DFT results

LuOBr, isolated sheet, two monolayers in the same orientation, bromine above bromine / rVV10 / interlayer binding energy E_b of the two sheets: 0.212 J/m²